Simulation summary

formula; symmetry; case; functional; remark; result
Sr2LaNbO6; C2/m; -; r²SCAN; -; "direction-averaged hole mass mh (harmonic mean) 3.111 m0; maximum zone-centre vibrational frequency of the computational cell 758.4 cm^-1"
trigonal Ti3S2Se4; P3m1; (0001) biaxial strain, ε = +1%; r²SCAN+D3(BJ); without LO-TO splitting; top zone-centre optical mode 357 cm^-1
ScZrRu2; Fm-3m; -; TM; doubtful: it includes the strain energy of another functional's geometry; formation energy per atom -0.62 eV atom⁻¹
tetragonal Mg3IrAu2; P4/mmm; -; HSE06; -; "average DOS within approximately ±0.2 eV of the Fermi level 0.223 states/eV per atom; arithmetic mean of the Voigt and Reuss shear moduli 47.59 GPa; VRH-averaged elastic modulus E 123.8 GPa; stiffness matrix element C11 161.3 GPa; stiffness matrix element C12 69.24 GPa; stiffness matrix element C13 89.26 GPa"
rhombohedral Al2PSb; R3m; -; PET-OMAD-S (machine-learned potential); -; "average κL at 300 K 27.92 W/mK; in-plane (⊥ c) lattice thermal conductivity at 300 K 30.16 W/mK; c-axis κ_lat at 300 K 23.45 W/mK; mean κ_lat of the monoisotopic crystal at T = 300 K 28.35 W/mK"
LaRh2Zn3; P6/mmm; -; HSE06; -; theoretical Eg 0.00 eV
La3Au3Bi2SbH3; R3; -; vdW-DF2; -; volume per atom 24.6 A^3/atom
GaAlIn2SbAs3; Pmm2; -; r²SCAN; -; "ρ 5.171 g cm⁻³; mean NN distance 2.548 angstrom; lattice parameter along the a axis 4.245 angstrom; lattice constant b 8.458 angstrom; unit cell dimension c 6.018 angstrom; average Sb-site bond length (4 nearest neighbors) 2.700 angstrom"